We ran HISS on 2H-SiC [P6_3mc] and found that its calculated max. energy gap near E_F is 3.659 eV and its calculated occupied-unoccupied gap is 3.659 eV. As measured, SiC (P63mc) has a band gap of 3.3 eV (2H, 298 K, indirect, approximate).